1. FePt8Cu2 (space group C2/m, No. 12): r2SCAN meta-GGA mean net atomic charge of Fe from Bader analysis 1.04 e, mean net atomic charge of Pt from Bader analysis -0.24 e, mean net atomic charge of Cu from Bader analysis 0.42 e